First-principles data

With HSE06 on r2SCAN geometries, we obtain for an O atom (neighbours Ga at 1.85 Å (which has 4 O), Zn at 1.86 Å (2 O), Ga at 1.87 Å (4 O); 3.16 Å from the defect) at an O vacancy (charge +1; the missing O was bonded to 2 Ga and 2 Zn; nearest metals Zn at 1.8 Å, Ga at 2.1 Å, Ga at 2.4 Å, Zn at 2.6 Å and Ga at 3.1 Å) in low-density amorphous structure of InGaZnO4 at 5.53 grams per cubic centimetre (remark: not checked against measurements; a learned potential made the glass; this form is never the stable one in HSE06) an A_iso(¹⁷O) of -71.0 MHz, a principal ¹⁷O hyperfine coupling constant of smallest magnitude of -52.0 MHz, a ¹⁷O HFC tensor principal value of intermediate magnitude of -52.0 MHz and a largest-magnitude principal value of the ¹⁷O hyperfine tensor of -108 MHz.